crystal  symmetry  case  theory  remark  C<sub>Q</sub>(¹⁷O) [MHz]  atomic spin population (Voronoi partitioning) [electrons]
monoclinic HfO<sub>2</sub>  #14  Fe<sub>Hf</sub>, charge +1, spin 5/2, about C1 symmetry, nucleus: O with 1 Fe at 1.87 Å and 2 Hf at 2.09 to 2.10 Å, 1.87 Å from the atom with the most spin  r2SCAN on HSE06 geometries  -  -4.72  0.049
α-quartz SiO2  P3221  Al on Si's site next to interstitial H, charge +1, spin 1/2, about C1 symmetry, nucleus: O with 2 Si at 1.59 to 1.63 Å, 2.62 Å from the atom with the most spin  r2SCAN on HSE06 geometries  HSE06, which gave the structure, may spread the hole too far  -4.89  0.032